Calculated properties

compound  symmetry  method  bulk modulus [GPa]
HfTaB₂C  R3̄m  DFT-r2SCAN  290
Ag₂Au₈Al intermetallic  C2/m  DFT-r2SCAN  141
Ta₃Co₆Ga₂Al intermetallic  Immm  DFT-r2SCAN  217
Ca₂Zn₂ThSi₃O₁₂  I4₁/acd  DFT-r2SCAN  156